We ran DFT (r2SCAN) on CrRh2Au (#123) and found that its reflectivity at 450 nm is 63 %, its reflectivity at 550 nm is 73 %, its reflectivity at 633 nm is 72 % and its reflectivity at 650 nm is 73 %.